Simulation summary

DFT-r2SCAN gives antipolar orthorhombic Pbca ZrO2 with a silicon cation fraction of 6.25% (Zr30Si2O64 SQS supercell, one configuration, matched to the polar phase's (111) plane at +3% biaxial strain, own lowest-energy orientation) (remark: not checked against measurements) an energy relative to the monoclinic film of 89.8 meV per formula unit.
HSE06 on r2SCAN+rVV10 geometries gives antipolar orthorhombic Pbca HfO2 with a silicon cation fraction of 6.25% (Hf30Si2O64 SQS supercell, one configuration, matched to the polar phase's (111) plane at -3% biaxial strain, own lowest-energy orientation) (remark: not checked against measurements; the monoclinic phase is strongly distorted) an energy relative to the monoclinic film of 85.4 meV per formula unit.